Computed values

formula; case; method; Ge-Si bond distance (bond to the leaving group) [Å]
second intermediate in the aqueous oxidation of the Ge-Si bond of Ge(OH)3-SiH3 (a cluster model of SiGe) by H2O2 with HCl; "3 further explicit waters, etchant at 1 mol/L, its parts already together, multistep oxidation; at this point: with the bond broken and nothing in its place"; B3LYP-D4/C-PCM; 4.582